Task: estimate the HSE06 ΔSCF on r2SCAN+rVV10 geometries result for an F atom (bonded to Mo, and to 2 Hf of the surface) of intact adsorbed MoF6 on bare monoclinic-phase HfO2 (001) substrate (areal coverage of 0.95 per square nanometer) (remark: not checked against measurements; the surface is metastable, as it has a lower form; partly dissociated, with a bond stretched by over 18%; at best metastable, as a reacted form is lower; a bond of the surface opens).
Answer: core-level F 1s binding-energy shift (relative to F bonded to Mo in gaseous MoF6) -2.20 eV

Q: What does PBEsol ΔSCF on r2SCAN+rVV10 geometries give for an F atom (bonded to Ta, and to Al of the surface; one of 3 alike) of intact adsorbed TaF5 on clean α-Al2O3(0001) surface (areal coverage of 0.73 per square nanometer) (remark: not checked against measurements)?
A: The core-level F 1s binding-energy shift (relative to F bonded to Ta in gaseous TaF5, a mean over 5 such atoms) is -1.74 eV.

Task: estimate the r2SCAN ΔSCF on r2SCAN+rVV10 geometries result for an F atom (bonded to Si, and to Ga of the surface; F-Si 1.92 Å, F-surface Ga 1.92 Å) of intact adsorbed SiF4 on bare GaN(10-10) (coverage 1.01 per nm²) (remark: not checked against measurements; partly dissociated, with a bond stretched by over 18%).
Answer: core-level F 1s binding-energy shift (relative to F bonded to Si in gaseous SiF4) -3.96 eV, initial-state part of the F 1s shift (relative to F bonded to Si in gaseous SiF4) -1.16 eV and final-state (screening) part of the F 1s shift (relative to F bonded to Si in gaseous SiF4) -2.80 eV

Task: estimate the PBEsol ΔSCF on r2SCAN+rVV10 geometries result for an F atom (bonded to Mo, and to 2 La of the surface; one of 2 alike) of intact adsorbed MoF6 on pristine (0001) facet of hexagonal-phase La2O3 (areal coverage of 0.83 per square nanometer) (remark: not checked against measurements; partly dissociated, with a bond stretched by over 18%; at best metastable, as a reacted form is lower; a bond of the surface opens; a little less sure, as it converged slowly).
Answer: core-level F 1s binding-energy shift (relative to F bonded to Mo in gaseous MoF6) -4.02 eV